Computed values

Crystal, Space group, Case, Method, Remark, Surface energy [J/m²]
CoPt, Pmma, "(001) surface, 18.2 Å film", DFT-PBEsol, -, 2.1
B2 CoBe(110) surface, -, 9.2 Å film, MACE-MPA-0 (machine-learned potential), -, 2.8
PdNiSi2, Pmc21, "(010) surface, 5.9 Å film", PET-OMat-S (machine-learned potential), -, 1.5
PdTiSi2(100) surface, "Pmn2_1, No. 31", 5.9 Å film, optB88-vdW, doubtful: it includes the strain energy of another functional's geometry, 1.3